Computed values

| crystal | symmetry | case | theory | remark | result |
|---|---|---|---|---|---|
| Zr4O | Pm-3m | neutral Zr vacancy (12-fold site), 40-atom cell, O-rich | HSE06 hybrid DFT | doubtful: it includes the strain energy of another functional's geometry | energy of formation 1.36 eV |
| Rb2PdSe2 (100) | Immm | t_film = 7.6 Å | MACE-MPA-0 (machine-learned potential) | - | surface energy 0.47 J/m² |